| compound | space group | method | B_0 [GPa] |
|---|---|---|---|
| Y2TeH4 | R-3m | PBEsol | 81 |
| CsTaOBrCl3 | P1 | PBEsol | 10 |
| Rb3ZnF6 | P-1 | PET-MAD-S 1.6 (machine-learned potential) | 38 |
| cobalt carbodiimide (CoCN2) | R-3m | PET-OMat-S (machine-learned potential) | 154 |
| Cu2GeSSe2 | Imm2 | PBEsol | 75 |
| ScZrRhCu | F-43m | PET-OMAD-S (machine-learned potential) | 130 |
| V5Au | Cmmm | PET-MAD-S 1.6 (machine-learned potential) | 173 |
| CaPbScIn | F-43m | HSE06 | 49 |
| Cd4Sb3AsBr4 | Cm | rVV10 | 19 |
| Al2SnGeSe3S | Cm | PET-MAD-S 1.6 (machine-learned potential) | 33 |
| Ir2Si3 | P-3m1 | HSE06 | 231 |
| Mg2Zn3S3Te2 | R3m | PET-OMAD-S (machine-learned potential) | 53 |
| MnNi7 | Fm-3m | HSE06 | 161 |
| CaLa2O4 | Fd-3m | PBEsol | 96 |
| TaMo4N5 | Amm2 | MACE-MPA-0 (machine-learned potential) | 407 |
| Cd4ZnS5 | I-4m2 | SevenNet-l3i5 (machine-learned potential) | 56 |